First-principles data

RPBE ΔSCF on r2SCAN+rVV10 geometries run on bare TiSi₂ (001) substrate (C54 phase), Pt atom (bonded to 4 C, and to 2 Si of the surface) of intact adsorbed Pt(MeCp)Me3, adsorption density 0.64 nm⁻² (remark: its lab check passed, but had no case like this; the thin slab distorts; the surface is metastable, as it has a lower form; partly dissociated, with a bond stretched by over 18%; its calibration, in a metal, may not carry over; at best metastable, as a reacted form is lower; less sure for a transition metal in a compound) finished: Pt 4f7/2 core-level binding energy (CLBE, Fermi-level reference, aligned to one measured peak) = 72.97 eV
PBEsol + spin-orbit coupling + Landauer transport run on the Σ17 (223)[1-10] symmetric tilt grain boundary in fcc Au (remark: the same calculation in r2SCAN missed its lab check) finished: resistance-area product = 0.245 fΩ m², mean electron reflection probability = 17.2 %, area-normalized Landauer conductance = 0.7030 ×10¹⁵ S/m²
DD-r2SCAN + one-dimensional multiphonon theory with HSE06 coupling run on monoclinic HfO2 (P21/c), Be on Hf's site, net spin 1 μB at charge -1 and 0 μB at charge -2 (remark: it has rearranged away from the named sites; one charge is never the lowest (negative U); the host also self-traps holes; from an extrapolated curve; near or past the s-wave limit, so it only shows fast capture; such values missed their lab check badly, and real capture can be far faster) finished: hole capture cross section by direct multiphonon emission at 300 K for the defect in charge state -2 = 4.2e-13 cm²
PBEsol run on wurtzite GaN (P63mc), La on Ga's site next to a vacancy of Ga, in the lowest form on its migration path (remark: a rival form or path lies close; not checked against measurements) finished: relaxation volume of the defect with charge -3, electron chemical potential at the VBM = 15.5 Å^3, defect relaxation volume in charge state -3 at E_F = E_CBM = -1.3 Å^3
r2SCAN with HSE06 band edges + a hydrogenic model with r2SCAN's band mass run on tausonite (strontium titanate), Znᵢ center (remark: a lower state may be missing; the host's gap is unsure) finished: (1+/2+) thermodynamic transition level above the valence band edge = 3.33 eV, (1+/2+) thermodynamic transition level below the conduction band edge = 0.00 eV, (0/1+) thermodynamic transition level above the valence band edge = 3.33 eV, (0/1+) thermodynamic transition level below the conduction band edge = 0.00 eV
a collision-limit estimate on CCSD(T)//PBE0-D3(BJ) run on gas-phase reaction BMe2(SMe) → BMe2 + SMe (remark: not checked against measurements) finished: upper bound on log10(k∞/s⁻¹) at 200 °C = -29.8, upper bound on log10(k∞/s⁻¹) at 300 °C = -21.3, upper bound on log10(k∞/s⁻¹) at 400 °C = -15.3
CCSD(T) with measured sublimation enthalpies run on reaction Mo((CH3)3CN)2Cl2(g) + 2/3 BH3(g) → Mo(s) + 2 CH3C(CH2)CH3(g) + 2/3 BCl3(g) + 2 H2(g) + N2(g) finished: 298 K reaction enthalpy = -0.06 eV
HSE06 run on alpha-quartz silica (P3₂21), Agᵢ center, spin-polarized, total moment 1 μB at charge state 0 and 0 μB at charge state -1, not the lowest-energy structure but a metastable one at charge state -1 (remark: one charge is never the lowest (negative U); such energies were too low in their lab check) finished: E_em for electron capture at q = 0 (vertical, if radiative) = 0.54 eV, vertical defect-to-conduction-band transition energy, initial charge -1 = 3.28 eV, vertical PL energy, valence band hole captured by the defect at q = -1 = 4.54 eV, vertical excitation energy from the VBM to the defect level, initial charge state 0 = 7.28 eV
rev-vdW-DF2 run on *Co(NO) → *Co + *NO on CoSi(100), Co/Si-terminated (remark: an earlier saddle may be higher) finished: Co-O bond length in the transition state (breaking bond) = 2.57 Å, imaginary frequency of the transition state (magnitude, rigid slab) = 89 cm-1, total net Bader charge of the adsorbed species in the TS geometry = -0.57 e, ΔZPE‡ (forward) = -0.02 eV
r2SCAN run on one F atom replacing one O atom in amorphous In-Ga-Zn oxide (In:Ga:Zn atomic ratio 2:3:1), charge -1, as a fluoride ion, with two electrons trapped near it, with F bonded to In at 2.10 Å, Zn at 2.35 Å, In at 2.35 Å (remark: a learned potential made the glass; in a larger cell the conduction band may take its electrons) finished: highest local vibrational mode frequency of the defect (harmonic, frozen host) = 371 cm-1, net Bader charge of that fluorine atom = -0.79 e
r2SCAN run on amorphous multicomponent oxide with In, Ga and Zn cations in a mole ratio of 3:1:1, O atom (neighbours Ga at 1.92 Å (which has 4 O), Ga at 1.97 Å (5 O), In at 2.20 Å (6 O), In at 2.26 Å (5 O); 2.93 Å from the defect) at interstitial H (charge -1; as H on metal; nearest metals In at 1.9 Å, In at 1.9 Å, Ga at 2.7 Å, Zn at 3.0 Å and Zn at 3.0 Å) (remark: not checked against measurements; a learned potential made the glass; usually not the lowest form at this charge; includes a lasting rearrangement of the glass; without the cell's charged background, about 0.2 eV higher per unit of positive charge; with the core hole its sign may differ) finished: initial-state O 1s core-level binding energy shift relative to the O average in the defect-free film = 0.65 eV, initial-state contribution to the O 1s binding energy shift, referenced to the same atom with no defect present = 0.44 eV
TASK run on near-interfacial O_i defect in an a-Al₂O₃/a-InGa₃Zn₂O₈ stack, 1.2 Å into the amorphous Al2O3 from interface 2, bonded to 1 Ga + 1 O + 1 Zn at charge +2, bonded to 2 Al + 1 Zn at charge -2 (remark: one site in one model; a metastable level in HSE06; includes a wider rearrangement of the stack; not converged with the cell's size; the same calculation in HSE06 missed its lab check) finished: ε(-1/-2) − E_VBM, a-InGa₃Zn₂O₈ = 1.21 eV
r2SCAN+rVV10 run on H–Si(111) (one Si–H bond per top-layer atom), F atom (bonded to Si of the surface) of reacted NF3 (split into F2N (on Si) and F (on Si)), adsorption density 0.87 nm⁻² (remark: other products may be lower) finished: F–Si bond length to the surface = 1.61 Å, Δz above the uppermost heavy atom of the adsorbate-free surface = 1.5 Å
scalar-relativistic PBE0 run on an isolated pair of neutral Ca and Cd atoms, lowest electronic state found, relative to the separate atoms (remark: not checked against measurements) finished: energy relative to the separated atoms at R = 0.6 Å = 980.0 eV, energy relative to the separated atoms at R = 0.7 Å = 566.7 eV, energy relative to the separated atoms at R = 0.8 Å = 338.9 eV, energy relative to the separated atoms at R = 0.9 Å = 212.8 eV, energy relative to the separated atoms at R = 1 Å = 139.2 eV, energy relative to the separated atoms at R = 1.1 Å = 93.65 eV
r2SCAN run on the (21-31) twin boundary in hcp Ru finished: min. Ru-Ru interatomic distance, d_min = 2.33 Å
PBE0-D3(BJ)//ωB97X-D3(BJ) run on gas-phase dissociative electron attachment e⁻ + Mo(NMe2)4 → Mo(NMe2)3 + NMe2⁻ (remark: not checked against measurements) finished: thermochemical onset at 0 K = 2.38 eV